| Formula | System | Theory | Remark | ¹⁷O quadrupole coupling constant (C_Q) [MHz] | Quadrupolar asymmetry parameter η_Q |
|---|---|---|---|---|---|
| a-InGaZnO₄ at a low density of 5.24 g/cm³ | O atom (neighbours Zn at 1.84 Å (which has 3 O), Ga at 1.86 Å (4 O), Zn at 1.90 Å (4 O); 3.05 Å from the defect) at an O vacancy (charge +2; the missing O was bonded to 2 Ga and 1 Zn; nearest metals Zn at 2.8 Å, Ga at 3.0 Å, Ga at 3.1 Å, Ga at 3.1 Å and Zn at 3.1 Å) | r2SCAN | such values missed their lab check; a learned potential made the glass; includes a lasting rearrangement of the glass | 6.14 | 0.26 |